First-principles data

Within DFT-r2SCAN, Sr2Mn2OSe2F2 [I4/mmm] is found to have a mean electron mass of 1.27 electron masses. Within DFT-r2SCAN, trigonal Mg2PtTe2I4 [#164] is found to have a mean electron mass of 0.53 electron masses. Nb2S4IBr3 [Cm] was studied in r2SCAN+rVV10, where its mean electron mass equals 1.65 electron masses. NaSbS2 [Pc] was studied in DFT-r2SCAN, where its mean electron mass equals 0.43 electron masses. Within DFT-r2SCAN, KYO2 [P63/mmc] is found to have a mean electron mass of 0.78 electron masses. Within DFT-r2SCAN, tetragonal Cs2CdO2 [#139] is found to have a mean electron mass of 0.71 electron masses. trigonal YInS2 [#164] was studied in DFT-r2SCAN, where its mean electron mass equals 0.29 electron masses. Within r2SCAN+rVV10, tetragonal barium hydride bromide [#129] is found to have a mean electron mass of 0.52 electron masses. monoclinic HgPtS2 [#14] was studied in DFT-r2SCAN, where its mean electron mass equals 0.51 electron masses. monoclinic ordered Hf0.5Zr0.5SnO4 [#3] was studied in DFT-r2SCAN, where its mean electron mass equals 0.45 electron masses. Within DFT-r2SCAN, monoclinic CaGa2SiO6 [#4] is found to have a mean electron mass of 0.45 electron masses. hexagonal LiSnN [#186] was studied in DFT-r2SCAN, where its mean electron mass equals 0.44 electron masses. Within r2SCAN+D4, tetragonal Ag3AuI4 [#111] is found to have a mean electron mass of 0.24 electron masses. Within DFT-r2SCAN, monoclinic silver antimony sulfide [#5] is found to have a mean electron mass of 0.35 electron masses. monoclinic ScTeCl [#12] was studied in r2SCAN+rVV10, where its mean electron mass equals 1.33 electron masses. rhombohedral Cs2Sn2O3 [#166] was studied in DFT-r2SCAN, where its mean electron mass equals 0.42 electron masses.